First-principles data

Calculations on a free-standing 2D crystal of InBi2SbTe6 with PBEsol (remark: doubtful) yield an ionization energy of 5.29 eV.
With PBEsol, we obtain for Pt4CoRu2Ge2Si2 (P3m1) (remark: doubtful: the cell and its end members may not have kept one structure) a ΔE_mix vs. P3m1 Ru2Co5Ge2Si2 and P3m1 Ru2Pt5Ge2Si2 of 35.95 meV per atom.
Calculations on a sheet of Ni2P2As3F3 (Cm) (1 layer) with LDA (remark: doubtful: it includes the strain energy of another functional's geometry) yield a formation enthalpy of -0.61 eV/atom.
With r2SCAN, we obtain for a neutral N interstitial in rock-salt GaN (Fm-3m) (32-atom cell) a net spin magnetization integrated over the cell of 1 Bohr magnetons and a maximum atom-resolved spin moment of 0.113 Bohr magnetons.
Calculations on the TiZr2Hf3N6(100) surface (C2/m) (14.2 Å film) with PBE (remark: doubtful: it includes the strain energy of another functional's geometry) yield an E_surf of 2.66 J/m2.
Calculations on zinc-blende SiGe (F-43m) with PBE0@PBE yield a calculated band gap of 1.71 eV. In the lab, Si0.5Ge0.5 (alloy, amorphous) shows an optical gap of 1.43 eV (film, hydrogenated a-Si,Ge:H, about 50 at.% Ge, magnetron sputtered, Tauc plot).
Calculations on a free-standing 2D crystal of alpha-SnO (2 layers) with PBE+D3 yield an ionization energy of 4.53 eV. Measurements on SnO (P4/nmm) find an ionisation energy of 4.65 eV (film, p-type, measured in air, photoelectron spectroscopy in air).
Calculations on Ga3In2N5 (R3m) with PBEsol yield a lattice parameter a of 3.313 angstrom and a c lattice constant of 40.97 angstrom.
With GLLB-SC, we obtain for ZnMg3Te4 (P-43m) (remark: doubtful) an electron effective mass m* of 0.24 mₑ.
Calculations on the cubic KBH4(001) surface (F-43m) (10.0 Å film) with PBEsol+D3(BJ) yield a calculated band gap of 5.89 eV.
Calculations on ZrHfN2I2 (R3m) with r2SCAN+rVV10 yield an electron effective mass m* of 0.86 mₑ.
With rev-vdW-DF2, we obtain for aluminum substituting for zinc (site 1 of 2) in ZnPb2O3 (P4mm) (1 in 4) (remark: doubtful: the moment doesn't fit the electron count, so bands are partly filled on this k-mesh) a calculated max. energy gap near EF of 0.744 eV and a calculated highest occupied to lowest unoccupied eigenvalue gap of 0.000 eV.